gallium(III) arsenide (GaAs), Te_As–Va_Ga center, charge -1, spin 1/2, about Cs symmetry, nucleus: Te with 3 Ga at 2.63 to 2.65 Å, part of the defect, 3.71 Å from the atom with the most spin by PBEsol on HSE06 geometries (remark: sensitive to the k-mesh; rough, as it's sensitive to the k-mesh; the isotropic part lacks core polarization; in a test radical the isotropic part was over 25% off the all-electron value) -> isotropic hyperfine constant a_iso of tellurium-125 11.8 MHz, anisotropic ¹²⁵Te hyperfine constant b (A∥ = a + 2b) -10.7 MHz
rutile germania, Va_O–Va_O center, charge +1, spin 1/2, about C2h symmetry, nucleus: O with 3 Ge at 1.85 to 1.95 Å, 3.14 Å from the atom with the most spin, mean of 4 alike by r2SCAN on HSE06 geometries (remark: in a test radical the isotropic part was over 25% off the all-electron value) -> ¹⁷O A_iso -12.7 MHz, A_dip(¹⁷O) (A∥ = A_iso + 2A_dip) -2.19 MHz